{"formula": "rhombohedral InGaBi2", "sg": "R3m, No. 160", "case": "+1.6% biaxial strain in the (0001) plane", "xc": "LAK", "density of states within about 0.2 eV of the Fermi level [states/eV per atom]": 0.124, "energy relative to the unstrained cell [meV/atom]": 3.261, "mean in-plane stress, positive in tension [GPa]": 0.882}
{"formula": "tetragonal InLiO", "sg": "P4/mmm, No. 123", "xc": "LDA", "remark": "doubtful", "density of states within about 0.2 eV of the Fermi level [states/eV per atom]": 0.165}
{"formula": "rhombohedral MoNiGe4", "sg": "R-3m, No. 166", "xc": "WC", "density of states within about 0.2 eV of the Fermi level [states/eV per atom]": 0.459}
{"formula": "rhombohedral Bi2RuFeO6", "sg": "R3, No. 146", "case": "-1.6% biaxial strain in the (0001) plane", "xc": "PBE", "density of states within about 0.2 eV of the Fermi level [states/eV per atom]": 0.709, "spin polarisation near the Fermi level [%]": 32.49, "largest spin moment on one atom [μB]": 3.676, "energy relative to the unstrained cell [meV/atom]": 4.526, "mean in-plane stress, positive in tension [GPa]": -3.463}
{"formula": "trigonal In2BAlAs4", "sg": "P3m1, No. 156", "xc": "PBEsol", "density of states within about 0.2 eV of the Fermi level [states/eV per atom]": 0.071}
{"formula": "tetragonal LaPd2Si2", "sg": "I4/mmm, No. 139", "xc": "PBE", "density of states within about 0.2 eV of the Fermi level [states/eV per atom]": 0.520}
{"formula": "tetragonal TaTiRu2", "sg": "P4/mmm, No. 123", "case": "+4.5% shear strain between [110] and [001]", "xc": "LDA", "remark": "doubtful", "density of states within about 0.2 eV of the Fermi level [states/eV per atom]": 0.904}
{"formula": "tetragonal Bi2PbSnO6", "sg": "P4/mmm, No. 123", "xc": "PBEsol", "remark": "doubtful", "density of states within about 0.2 eV of the Fermi level [states/eV per atom]": 0.305}